Computed values

clean InP(111)A-2×2, reaction Zn(CH3)2(g) → ZnCH3* + CH3* (dissociative adsorption; ZnCH3 goes to the P atom and CH3 to the In atom) at two bonded surface atoms (bare In and bare P), 1.80 nm² cell / transition-state theory on r2SCAN+rVV10 (remark: this method missed its lab check on barriers) / common logarithm of the barrier-crossing frequency per free site, in s⁻¹, from the gas at 1 Torr and 550 °C 4.2 / common logarithm of the barrier-crossing frequency per free site, in s⁻¹, from the gas at 1 Torr and 700 °C 3.8 / log₁₀ of the first-order rate constant for reaction from the adsorbed state, in s⁻¹, at 400 °C 11.8 / log₁₀ of the first-order rate constant for reaction from the adsorbed state, in s⁻¹, at 550 °C 11.9 / log₁₀ of the first-order rate constant for reaction from the adsorbed state, in s⁻¹, at 700 °C 11.9